First-principles data

We ran r²SCAN on SrCuIn in C2/m and found that its resistivity times mean free path along worst axis is 32.9 ×10⁻¹⁶ Ω m².